Calculated properties

When the (100) face of La$_2$IrPd$_3$Ga$_4$ in P$\bar{4}$m2 (outermost layer LaIrPdGa$_2$, subsurface LaPd$_2$Ga$_2$) is calculated with r²SCAN, the work function is 3.80 eV. We ran r²SCAN on the (101) surface of CrFe6Ge in P4/mmm (ending in half a plane of Fe over 2 Fe and 2 Fe) and found that its work function is 3.97 eV. When the (001) face of La$_9$AlSn$_2$ in P4/mmm (outermost layer LaSn, subsurface 2 La and LaAl) is calculated with r²SCAN, the work function is 2.61 eV. We ran r²SCAN on the (101) face of CaYRh$_2$Zn in Imm2 (outermost layer Ca, subsurface 2 Rh) and found that its work function is 2.51 eV. We ran r²SCAN on the (0001) face of SrSn$_3$ in R$\bar{3}$m (outermost layer Sr, subsurface 3 Sn) and found that its work function is 3.30 eV. We ran r²SCAN+rVV10 on the (010) face of YTe$_3$ in Cmcm (outermost layer 2 Te, subsurface Y) and found that its work function is 4.98 eV. We ran r²SCAN on the (0001) face of HfRu$_3$Ga$_2$ in P$\bar{3}$m1 (outermost layer half a layer of Ru, subsurface Ga) and found that its work function is 4.83 eV. When the (10$\bar{1}$3) face of InTaS$_2$ in P$\bar{6}$m2 (outermost layer Ta, subsurface InS$_2$) is calculated with r²SCAN, the work function is 4.68 eV. When the (100) face of Zr$_3$Se in P4$_2$/n (outermost layer Zr, subsurface Se) is calculated with r²SCAN, the work function is 3.26 eV. We ran r²SCAN on the (110) surface of SrAgZn in Imm2 (ending in Sr over Ag) and found that its work function is 2.46 eV. When the (001) face of LaRu$_2$As$_2$ in I4/mmm (outermost layer La, subsurface As) is calculated with r²SCAN, the work function is 2.41 eV. We ran r²SCAN on the (001) surface of Sc4AsS2 in Cmcm (ending in Sc over S, Sc and S) and found that its work function is 3.07 eV. We ran r²SCAN on the (10$\bar{1}$1) face of Mg$_5$Ta$_3$N$_8$ in R$\bar{3}$m (outermost layer half a layer of Mg$_2$Ta$_2$, subsurface 4 N) and found that its work function is 4.04 eV. When the (0001) face of delafossite AgRhO$_2$ in R$\bar{3}$m (outermost layer O, subsurface Rh) is calculated with r²SCAN, the work function is 7.06 eV. We ran r²SCAN on the (11-21) surface of LaMgGa in P-62m (ending in MgGa over La) and found that its work function is 3.44 eV. We ran r²SCAN on the (001) surface of Ir3B2 in Imma (ending in 2 Ir over B) and found that its work function is 5.55 eV.